trigonal Cd₅ZnSe₃Te₃ (#156), neutral selenium vacancy (V_Se) (site 2 of 3), relative to the pure elements, supercell of 36 atoms; DFT-HSE06; defect formation energy 3.55 eV
orthorhombic LaBiRu₂O₆ (#44), neutral oxygen vacancy (V_O) (site 3 of 3), relative to the pure elements, supercell of 30 atoms; SevenNet-0 (machine-learned potential); defect formation energy 3.83 eV